DFT results

crystal & symmetry & system & functional & heat of solution of Pt [eV] & heat of solution of Pt at saturation [eV] & change of volume by one atom of Pt [Å³] \\
\hline
Zr$_{6}$C$_{5}$ & C2/m, no. 12 & dilute-limit Pt incorporation & r2SCAN & 1.42 & 3.61 & 16.4 \\